{"compound": "ordered Mg0.5Zn0.5Se", "space_group": "#156", "method": "PBE", "harmonic average of the effective mass of holes over crystal directions [m0]": 0.357}
{"compound": "Ag1 K2 S4 Ta1", "space_group": "#70", "method": "PBE", "remark": "doubtful", "CBM effective mass [m0]": 1.54}
{"compound": "N1 Ti1 W1", "space_group": "#156", "system": "+3% uniaxial strain along [0001]", "method": "revPBE", "near-Fermi-level density of states (DOS, window half-width ≈ 0.2 eV) [states/eV per atom]": 0.479, "mean Fermi speed [10⁵ m/s]": 4.978}
{"compound": "Ba1 Sb2", "space_group": "#65", "method": "LDA", "near-Fermi-level density of states (DOS, window half-width ≈ 0.2 eV) [states/eV per atom]": 0.550, "mean Fermi speed [10⁵ m/s]": 4.576}
{"compound": "Se1 Zr1", "space_group": "#194", "method": "LAK", "average volume per atom [A^3/atom]": 20.7}
{"compound": "C2 Mn1 O6 Zn1", "space_group": "#148", "method": "r²SCAN", "remark": "doubtful", "CBM effective mass [m0]": 1.11}
{"compound": "WReSSe3", "system": "sheet", "method": "WC", "near-Fermi-level density of states (DOS, window half-width ≈ 0.2 eV) [states/eV per atom]": 0.412}
{"compound": "InGa3Al2P6", "space_group": "Pm", "system": "+0.5% uniaxial strain along [010]", "method": "GFN1-xTB (tight binding)", "total energy per atom referenced to zero strain [meV/atom]": 0.171, "longitudinal stress in uniaxial tension (+) or compression (−) [GPa]": 0.486}
{"compound": "Bi1 Ca6 Cl6 P1", "space_group": "#123", "method": "PET-OMAD-S (machine-learned potential)", "lowest zone-center optical phonon frequency (negative if imaginary) [cm-1]": 47.06}
{"compound": "C3 Ge2 Hf1 Si4", "space_group": "#119", "system": "-3% uniaxial strain along [001]", "method": "LDA", "near-Fermi-level density of states (DOS, window half-width ≈ 0.2 eV) [states/eV per atom]": 0.280}
{"compound": "Ge1 S1 Se1", "system": "nanosheet, +2% biaxial strain in its plane", "method": "LAK", "remark": "doubtful", "ionization energy [eV]": 6.68}
{"compound": "CuAl2O4 spinel", "method": "LDA", "near-Fermi-level density of states (DOS, window half-width ≈ 0.4 eV) [states/eV per atom]": 0.522, "spin polarization ratio near the Fermi energy [%]": -57.58, "maximum spin magnetic moment on a single atom [Bohr magnetons]": 0.630}
{"compound": "MgZnTe2", "space_group": "P-4m2", "system": "+2.4% biaxial strain in the (110) plane, other dimensions held", "method": "PBE", "mean NN distance [Å]": 2.767, "minimum first-shell coordination distance d_min of Mg [Å]": 2.847, "longest Mg–neighbour distance in the first coordination sphere [Å]": 2.847}
{"compound": "S2 Se2 Ti1 W1", "system": "nanosheet", "method": "PBEsol", "near-Fermi-level density of states (DOS, window half-width ≈ 0.2 eV) [states/eV per atom]": 0.552}
{"compound": "PbZnTe2", "space_group": "R-3m", "system": "at 4 GPa", "method": "PET-OMat-S (machine-learned potential)", "average volume per atom [A^3/atom]": 27.2}
{"compound": "CuAl2", "space_group": "P-3m1", "method": "PBEsol", "near-Fermi-level density of states (DOS, window half-width ≈ 0.2 eV) [states/eV per atom]": 0.271, "mean Fermi speed [10⁵ m/s]": 9.426}
{"compound": "Si1 Zr3", "space_group": "#86", "system": "on the lattice of Ta3Si", "method": "BLYP", "theoretical electronic band gap [eV]": 0.00, "measured": "unstrained Si1 Zr3 (Ti3P type, P42/n): band gap 0 eV (a metal, no gap)"}
{"compound": "Bi2YScO6", "space_group": "P3m1", "method": "vdW-DF", "harmonic average of the effective mass of holes over crystal directions [m0]": 0.575}
{"compound": "Ga6 P1 Sb5", "space_group": "#8", "method": "PET-OMAD-S (machine-learned potential)", "heat of formation [eV/atom]": -0.14}
{"compound": "Al1 Co1 Cu1", "space_group": "#216", "system": "+1.5% biaxial strain in the (111) plane", "method": "PBE", "average volume per atom [A^3/atom]": 14.3}
{"compound": "Bi2FeAlO6", "space_group": "P4/mmm", "method": "PBE", "lattice parameter along the a axis [Å]": 3.803, "unit cell dimension c [Å]": 7.703, "calculated density [g/cc]": 8.893, "mean NN distance [Å]": 2.059}
{"compound": "In4 La3 Li1", "space_group": "#107", "method": "PBEsol", "N(EF) [states/eV per atom]": 0.863}
{"compound": "ordered Sc0.5In0.25Al0.25N", "space_group": "#10", "system": "-1.5% biaxial strain in the (001) plane", "method": "LDA", "total energy per atom referenced to zero strain [meV/atom]": 8.133, "⟨σ∥⟩ (tension positive) [GPa]": -8.103}
{"compound": "HfTi3Si8", "space_group": "C222", "system": "-2.4% biaxial strain in the (001) plane", "method": "PBE", "average volume per atom [A^3/atom]": 14.1}